First-principles data

rhombohedral MoRh in R-3m, nickel atom occupying a rhodium lattice site, -1% biaxial strain in the (0001) plane (cubic {111}), 1 in 16 substituted; r²SCAN+rVV10; D(E) averaged from about 0.4 eV below to about 0.4 eV above EF: 0.915 states/eV per atom
tetragonal Mg2GeO4 in I-42d; rigid-ion Morse (force field); c44: 60.28 GPa; isotropic Poisson ratio (VRH): 0.362
cubic MoTi in Pm-3m, (110) surface plane, thickness t = 8.8 Å; DFT-PBEsol; D(E) averaged from about 0.2 eV below to about 0.2 eV above EF: 1.175 states/eV per atom
Sn3Ge3N8 in P-6; HSE06@PBE; theoretical maximum gap around the Fermi energy: 1.982 eV; theoretical energy gap between occupied and unoccupied states: 1.982 eV
tetragonal HfZrTiSiO8 in I-4m2; MACE-MPA-0+D3(BJ) (machine-learned potential); K0: 207 GPa
Sn2SSe, sheet; WC; theoretical energy band gap: 0.94 eV
orthorhombic YCu2 in Imma, (100) surface plane, thickness t = 6.4 Å; DFT-PBEsol; mean NN distance: 2.572 Å; film thickness measured between the outermost atomic centers: 4.200 Å; minimum distance between any two atoms: 2.447 Å
orthorhombic SrSnO3 in Pnma, (001) surface plane, thickness t = 11.6 Å; DFT-PBE; mean NN distance: 2.139 Å; film thickness measured between the outermost atomic centers: 10.69 Å; minimum distance between any two atoms: 1.963 Å